DFT results

Calculations on Eu2ZnCu3Ga4 (Cm) with HSE06 yield a magnetic moment per atom of 1.44 μ_B/atom.
Calculations on the (100) surface plane of FePtCu (Imm2, no. 44) (film thickness 5.4 Å) with HSE06 yield a magnetic moment per atom of 1.21 μ_B/atom.
With PBEsol, we obtain for the (001) surface of IrNiO4 (P2/c) (5.0 Å film) a magnetic moment per atom of 0.00 μ_B/atom.
With r²SCAN+rVV10, we obtain for the (11-20) surface of RbNiInCl6 (P312) (12.7 Å film) a magnetic moment per atom of 0.22 μ_B/atom.
Calculations on a (110) thin film of IrCoCuAl (~8 Å thick, outermost Al replaced by Ru) with LDA yield a magnetic moment per atom of 0.37 μ_B/atom.
Calculations on the (010) surface plane of PdNi₃ (C2/m, no. 12) (film thickness 5.2 Å) with r2SCAN yield a magnetic moment per atom of 0.71 μ_B/atom.
Calculations on the (100) surface of MnAu2Sn6 (Immm) (9.0 Å film) with r2SCAN yield a magnetic moment per atom of 0.35 μ_B/atom.
Calculations on the (110) surface of MgSc3Fe2 (P4/mmm) (11.0 Å film) with HSE06 yield a magnetic moment per atom of 0.61 μ_B/atom.
With vdW-DF-C09, we obtain for BaIrO₄ (C2/c, no. 15) a magnetic moment per atom of 0.17 μ_B/atom.
With MGGAC, we obtain for MnIrCoAl (F-43m, no. 216) a magnetic moment per atom of 1.06 μ_B/atom.
With PBEsol+SOC, we obtain for orthorhombic CuGeO₃ a magnetic moment per atom of 0.19 μ_B/atom.
Calculations on VH₄O₂I₂ (C2/m, no. 12) with DD-r²SCANH yield a magnetic moment per atom of 0.33 μ_B/atom.
Calculations on a (010) film of FeCo2B (about 10 Å thick, with Mn for the outermost Co) with r2SCAN yield a magnetic moment per atom of 1.78 μ_B/atom.
Calculations on WTi₂VO₈ (Cmmm, no. 65) with optPBE-vdW (remark: not the ground state) yield a magnetic moment per atom of 0.24 μ_B/atom.
Calculations on MnCuO₂ (I4₁22, no. 98) with WC yield a magnetic moment per atom of 0.86 μ_B/atom.
With r2SCAN, we obtain for the (010) surface plane of Co₄PdNi₃ (C2/m, no. 12) (film thickness 6.3 Å) a magnetic moment per atom of 1.30 μ_B/atom.
With r2SCAN, we obtain for CsAgRuCl₆ (P312, no. 149) a magnetic moment per atom of 0.22 μ_B/atom.
With HSE06, we obtain for the (10-10) surface of Tl2MnSnCl6 (R-3) (8.6 Å film) (remark: not the ground state) a magnetic moment per atom of 0.50 μ_B/atom.
Calculations on CoCrP₂ (Pmc2₁, no. 26) with r²SCAN+rVV10 yield a magnetic moment per atom of 0.29 μ_B/atom.
Calculations on the (10-10) surface plane of Rh₅Co (P-3m1, no. 164) (film thickness 4.6 Å) with PBEsol yield a magnetic moment per atom of 0.46 μ_B/atom.
With PBEsol, we obtain for a (10-10) film of CsVMo2O8 (about 15 Å thick) a magnetic moment per atom of 0.16 μ_B/atom.
Calculations on a (110) thin film of MnNi₂Al₃ (~8 Å thick, outermost Al replaced by Zn) with HSEsol yield a magnetic moment per atom of 0.65 μ_B/atom.
Calculations on the (001) surface of Mn6FeCo5 (Immm) (5.9 Å film) with PBEsol yield a magnetic moment per atom of 1.83 μ_B/atom.
Calculations on FeRh3Al2 (P4/mmm) with BEEF-vdW yield a magnetic moment per atom of 0.67 μ_B/atom.